First-principles data

When Mg5Pt3 in Cmmm is calculated with HISS (remark: doubtful: it relaxed to a cell whose proportions differ from the given one's by over 8%), the density of states within about 0.2 eV of the Fermi level is 0.230 states/eV per atom.
We ran r2SCAN on Zn<sub>4</sub>Al in Cmmm (lattice fixed to that of Au<sub>4</sub>Al) and found that its density of states within about 0.2 eV of the Fermi level is 0.294 states/eV per atom, its Drude plasma energy (mean over directions) is 8.071 eV and its resistivity times mean free path, ρλ (mean over directions) is 9.543 10⁻¹⁶ Ω m².
When InYScAl in F-43m is calculated with PBEsol, the density of states within about 0.2 eV of the Fermi level is 0.480 states/eV per atom, the mean Fermi velocity is 3.350 10⁵ m/s, the shear modulus (Hill average) is 27.28 GPa, the Young's modulus (Hill average) is 72.58 GPa, the elastic constant C11 is 80.37 GPa and the elastic constant C12 is 66.91 GPa.
When Ga<sub>2</sub>BAlN<sub>3</sub>Sb in Pm is calculated with TASK, the density of states within about 0.2 eV of the Fermi level is 0.056 states/eV per atom.
We ran PBEsol+SOC on WTiSi<sub>3</sub>C<sub>5</sub> in P3m1 (-2.4% [11-20] uniaxial strain, lateral dimensions fixed) (remark: doubtful: the cells may differ in a second way, such as a distortion that only some of them made, so their differences needn't come from the stated change) and found that its density of states within about 0.2 eV of the Fermi level is 0.247 states/eV per atom.
When ScGaAl in P4/nmm is calculated with HSE06, the density of states within about 0.2 eV of the Fermi level is 0.505 states/eV per atom.
We ran r2SCAN on TiNbCoSi<sub>2</sub> in I-4m2 (P = 7.5 GPa) and found that its density of states within about 0.2 eV of the Fermi level is 0.623 states/eV per atom, its spin polarisation near the Fermi level is 20.77 % and its largest spin moment on one atom is 1.466 μB.
We ran r2SCAN on TbZnSn<sub>2</sub> in P4/nmm and found that its density of states within about 0.2 eV of the Fermi level is 0.502 states/eV per atom, its spin polarisation near the Fermi level is -24.10 % and its largest spin moment on one atom is 6.030 μB.
We ran HSE06 on Zr<sub>2</sub>InN MAX phase ((0001) biaxial strain, ε = -0.75%) and found that its density of states within about 0.2 eV of the Fermi level is 0.327 states/eV per atom, its energy relative to the unstrained cell is 1.521 meV/atom and its mean in-plane stress, positive in tension is -1.838 GPa.
When NiB<sub>2</sub> in P6<sub>3</sub>/mmc is calculated with PBEsol, the density of states within about 0.2 eV of the Fermi level is 0.430 states/eV per atom.
When MgRhCu<sub>2</sub> in I-4m2 (lattice fixed to that of MgAgCu<sub>2</sub>) is calculated with PBEsol, the density of states within about 0.2 eV of the Fermi level is 0.578 states/eV per atom, the mean Fermi velocity is 4.387 10⁵ m/s, the Drude plasma energy (mean over directions) is 4.976 eV, the Drude plasma energy (in the basal plane) is 4.841 eV, the Drude plasma energy (along c) is 5.236 eV and the resistivity times mean free path, ρλ (mean over directions) is 10.20 10⁻¹⁶ Ω m².
We ran r2SCAN+SOC on SrAg<sub>2</sub>PbS<sub>4</sub> in I-42m (+1.5% [100] uniaxial strain) and found that its density of states within about 0.2 eV of the Fermi level is 0.560 states/eV per atom.